{"compound": "NaSrBi", "space_group": "#189", "system": "(10-10) slab, 21.6 Å film", "method": "DFT-r2SCAN", "surface energy γ [J m⁻²]": 0.64}
{"compound": "Ru10CuRh5Pt4", "space_group": "#156", "system": "far pair", "method": "HISS", "electronic DOS in a window of about ±0.4 eV centered on the Fermi energy [states/eV per atom]": 0.807}
{"compound": "TiPt2Cu", "space_group": "#123", "system": "lithium dopant on a copper site, 1 in 8", "method": "DFT-PBEsol", "electronic DOS in a window of about ±0.4 eV centered on the Fermi energy [states/eV per atom]": 0.472}
{"compound": "TiPd12Sn3", "space_group": "P4/mmm", "system": "Sb substituting for Sn (site 2 of 2), 1 in 6", "method": "vdW-DF-cx", "remark": "doubtful: it includes the strain energy of another functional's geometry", "ΔE_sub [eV]": 0.64}
{"compound": "epsilon-Fe5Al8", "system": "thallium dopant on an aluminum site (12-fold site), 1 in 16", "method": "BEEF-vdW", "electronic DOS in a window of about ±0.4 eV centered on the Fermi energy [states/eV per atom]": 0.521, "spin polarization ratio near the Fermi energy [%]": -52.43, "total spin moment m_s of the cell [μB]": 15.6, "max. atomic spin moment m_s [μB]": 1.907}
{"compound": "Ca3Au2Zn9", "space_group": "#12", "system": "neutral calcium-site vacancy (next to 2 Au and 14 Zn), 28-atom cell, from the pure elements", "method": "DFT-r2SCAN", "ΔE_f [eV]": 2.58}
{"compound": "RuNi2Pt2Pd", "space_group": "I-4m2", "method": "DFT-r2SCAN", "magnetic moment [μB/atom]": 0.39}
{"compound": "Pt2Si", "space_group": "I4/mmm", "system": "Sb substituting for Pt, 1 in 16", "method": "mBEEF", "remark": "doubtful: it includes the strain energy of another functional's geometry", "ΔE_sub [eV]": 3.84}
{"compound": "MoVS2Se2", "space_group": "#187", "system": "neutral molybdenum-on-selenium antisite, 24-atom cell", "method": "rVV10", "electronic DOS in a window of about ±0.4 eV centered on the Fermi energy [states/eV per atom]": 0.512, "spin polarization ratio near the Fermi energy [%]": 0.58, "total spin moment m_s of the cell [μB]": 2.076, "max. atomic spin moment m_s [μB]": 1.562}
{"compound": "barium orthogermanate (Ba2GeO4)", "space_group": "#139", "system": "(001) slab, 19.4 Å film", "method": "DFT-PBEsol", "ionisation energy [eV]": 3.15}
{"compound": "Al2MoO6", "space_group": "#136", "method": "PET-MAD-S 1.6 (machine-learned potential)", "remark": "without LO-TO splitting", "highest Γ-point phonon frequency [cm^-1]": 897}
{"compound": "Mg3La2Pd2", "space_group": "#12", "system": "(100) slab, 4.8 Å film", "method": "DFT-r2SCAN", "work function Φ [eV]": 2.57}
{"compound": "NiSeS", "space_group": "#198", "method": "HISS", "electronic DOS in a window of about ±0.4 eV centered on the Fermi energy [states/eV per atom]": 0.517}
{"compound": "TiMo3S6Se2", "space_group": "Pm", "method": "GFN1-xTB (tight binding)", "remark": "doubtful: it relaxed to a cell whose proportions differ from the given one's by over 8%", "electronic DOS in a window of about ±0.4 eV centered on the Fermi energy [states/eV per atom]": 0.452}
{"compound": "Y3PdZn3Si2", "space_group": "#189", "system": "(10-10) slab, 11.7 Å film", "method": "DFT (LDA)", "electronic DOS in a window of about ±0.2 eV centered on the Fermi energy [states/eV per atom]": 0.537}
{"compound": "NiBi", "space_group": "Cmcm", "system": "(100) surface, 9.2 Å film", "method": "DFT (LDA)", "work function Φ [eV]": 4.66}
{"compound": "CeIrIn5", "space_group": "#123", "system": "manganese dopant on an iridium site, 1 in 4", "method": "DFT-r2SCAN", "remark": "doubtful", "total spin moment m_s of the cell [μB]": 5.98}
{"compound": "ordered Ga0.6Al0.4As0.6Sb0.4", "space_group": "#8", "method": "DFT-PBEsol", "polycrystalline longitudinal sound velocity [km/s]": 4.777, "transverse sound velocity v_t of the polycrystalline aggregate [km/s]": 2.734, "Debye temperature from elastic constants [K]": 309.2}
{"compound": "WMoIrAg", "system": "(001) thin film, about 10 Å thick (on the ordered crystal's own axes), with Nb for the outermost Mo", "method": "DFT-HSE06", "calculated bandgap energy [eV]": 0.00}
{"compound": "magnesium telluride (MgTe)", "space_group": "#166", "system": "two-dimensional crystal, 4 layers", "method": "DFT (LDA)", "EA [eV]": 3.54}
{"compound": "Hf5ZrSi3", "space_group": "#38", "method": "DFT-PBEsol", "formation energy per atom [eV/atom]": -0.74}
{"compound": "La6As2SbP3", "space_group": "#12", "method": "DFT-PBEsol", "electronic DOS in a window of about ±0.4 eV centered on the Fermi energy [states/eV per atom]": 0.213}
{"compound": "MnPtSe4", "space_group": "#12", "system": "two-dimensional crystal, 1 layer", "method": "r2SCAN+rVV10", "remark": "not the ground state", "ionisation energy [eV]": 5.55}
{"compound": "Cu3AgN4C4O4", "space_group": "P-1", "method": "HSE06+D3(BJ)", "optical transition energy (median) [eV]": 6.256}